{"compound": "MgCdZn2O4", "space_group": "P3m1", "method": "SevenNet-l3i5+D3(BJ) (machine-learned potential)", "VRH shear modulus G [GPa]": 31.24, "Young's modulus (Voigt–Reuss–Hill average) [GPa]": 86.25, "single-crystal elastic constant C11 [GPa]": 161.1, "single-crystal elastic constant C12 [GPa]": 98.00, "single-crystal elastic constant C13 [GPa]": 94.15, "single-crystal elastic constant C33 [GPa]": 192.2}
{"compound": "Zr2PtNiSn2", "space_group": "R3m", "method": "MACE-MPA-0 (machine-learned potential)", "VRH shear modulus G [GPa]": 58.97, "Young's modulus (Voigt–Reuss–Hill average) [GPa]": 154.3, "single-crystal elastic constant C11 [GPa]": 214.5, "single-crystal elastic constant C12 [GPa]": 99.43, "single-crystal elastic constant C13 [GPa]": 90.40, "single-crystal elastic constant C33 [GPa]": 218.8}
{"compound": "AlBSbP", "space_group": "#24", "method": "MACE-MPA-0 (machine-learned potential)", "VRH shear modulus G [GPa]": 30.07, "Young's modulus (Voigt–Reuss–Hill average) [GPa]": 80.08, "maximum zone-centre phonon frequency ω_max of the modelled cell [1/cm]": 452.6, "energy of mixing ΔE_mix (reference states: AlBSb2 and AlBP2, both in space group P-4m2) [meV atom⁻¹]": 13.41, "isotropic Poisson ratio (VRH)": 0.332, "empirically predicted hardness HV [GPa]": 4.541}
{"compound": "AgInCl4", "space_group": "#12", "method": "PET-OMat-S+D3(BJ) (machine-learned potential)", "VRH shear modulus G [GPa]": 8.38, "Young's modulus (Voigt–Reuss–Hill average) [GPa]": 21.81, "isotropic Poisson ratio (VRH)": 0.301}
{"compound": "GaB3Sb2P2", "space_group": "#35", "method": "WC", "remark": "doubtful: the k-mesh, or the interpolation on it, may be too coarse", "VRH shear modulus G [GPa]": 71.85, "Young's modulus (Voigt–Reuss–Hill average) [GPa]": 175.9, "isotropic Poisson ratio (VRH)": 0.224, "empirically predicted hardness HV [GPa]": 10.85, "longitudinal sound speed in the polycrystalline material [km/s]": 6.309, "polycrystalline transverse sound velocity [km/s]": 3.762}
{"compound": "Hf2MoWFe8", "space_group": "#156", "method": "PET-OMat-S (machine-learned potential)", "VRH shear modulus G [GPa]": 63.77, "Young's modulus (Voigt–Reuss–Hill average) [GPa]": 165.9, "maximum zone-centre phonon frequency ω_max of the modelled cell [1/cm]": 342.1, "energy of mixing ΔE_mix (reference states: HfWFe4 and HfMoFe4, both in space group P63mc) [meV atom⁻¹]": -0.097}
{"compound": "InGa2Al2Sb5", "space_group": "#160", "method": "PET-OMat-S (machine-learned potential)", "VRH shear modulus G [GPa]": 24.89, "Young's modulus (Voigt–Reuss–Hill average) [GPa]": 62.49, "single-crystal elastic constant C11 [GPa]": 79.18, "single-crystal elastic constant C12 [GPa]": 26.11, "single-crystal elastic constant C13 [GPa]": 20.96, "single-crystal elastic constant C33 [GPa]": 88.43}
{"compound": "Ta4W2CN5", "space_group": "#6", "method": "PET-OMat-S (machine-learned potential)", "VRH shear modulus G [GPa]": 163.7, "Young's modulus (Voigt–Reuss–Hill average) [GPa]": 419.4, "maximum zone-centre phonon frequency ω_max of the modelled cell [1/cm]": 715.4}
{"compound": "W6Cr7", "space_group": "R-3m", "method": "PET-OMat-S (machine-learned potential)", "VRH shear modulus G [GPa]": 71.38, "Young's modulus (Voigt–Reuss–Hill average) [GPa]": 195.2, "single-crystal elastic constant C11 [GPa]": 351.9, "single-crystal elastic constant C12 [GPa]": 197.0, "single-crystal elastic constant C13 [GPa]": 184.6, "single-crystal elastic constant C33 [GPa]": 377.8}
{"compound": "Mg2ZnHgSeTe3", "space_group": "Pm", "method": "PBEsol", "VRH shear modulus G [GPa]": 14.43, "Young's modulus (Voigt–Reuss–Hill average) [GPa]": 38.81, "maximum zone-centre phonon frequency ω_max of the modelled cell [1/cm]": 290.8, "energy of mixing ΔE_mix (reference states: Mg2Hg2SeTe3 and Mg2Zn2SeTe3, both in space group Pm) [meV atom⁻¹]": 5.904}
{"compound": "In3Al2P4As", "space_group": "R3m", "method": "PET-OMat-S (machine-learned potential)", "VRH shear modulus G [GPa]": 34.18, "Young's modulus (Voigt–Reuss–Hill average) [GPa]": 87.04, "single-crystal elastic constant C11 [GPa]": 114.5, "single-crystal elastic constant C12 [GPa]": 41.18, "single-crystal elastic constant C13 [GPa]": 34.08, "single-crystal elastic constant C33 [GPa]": 128.1}
{"compound": "TiBiFeRuO6", "space_group": "#146", "method": "SevenNet-l3i5 (machine-learned potential)", "VRH shear modulus G [GPa]": 29.11, "Young's modulus (Voigt–Reuss–Hill average) [GPa]": 81.46, "single-crystal elastic constant C11 [GPa]": 209.2, "single-crystal elastic constant C12 [GPa]": 132.6, "single-crystal elastic constant C13 [GPa]": 108.8, "single-crystal elastic constant C33 [GPa]": 141.0}